First-principles data

DFT (r2SCAN) predicts that the (101̄2) surface plane of Ti₂GaN [P6₃/mmc] has a surface formation energy of 2.1 J m-2.
hybrid DFT (HSE06) gives CaTe₂O₅ [P2₁/c] a calculated smallest direct gap of 4.82 eV and a calculated E_g (with SOC) of 4.70 eV.
r2SCANh predicts that In₃₁SbO₄₈ [R3] (spin polarization neglected) has a crystallographic density D_x of 7.28 g/cc.
RPBE gives the (110) surface plane of Ti₄GeSb₂ [I4/mcm] a RPBE ΔE_ads(*N) of -2.06 eV.
DFT (r2SCAN) predicts that the (111) surface of Cr3Ir [Pm-3n] has a surface formation energy of 2.5 J m-2.
DFT (r2SCAN) gives the (131) surface of Ti5MoN6 [C2/m] a surface formation energy of 1.4 J m-2.
the study of adsorption in HSE06+D4 (starting from r2SCAN's structures) predicts that the (010) surface plane of Li₄P₂O₇ [P1̄] has an E_ads of H₂O (HSE06+D4) of -0.73 eV, an E_ads of NH₃ (HSE06+D4) of -0.75 eV and a H₂O adsorption energy minus NH₃ adsorption energy using HSE06 with Grimme's D4 dispersion correction of 0.02 eV.
DFT (r2SCAN) gives Ba2ZnAs2 [Ibam] a ΔE_f of -1.2 eV atom⁻¹.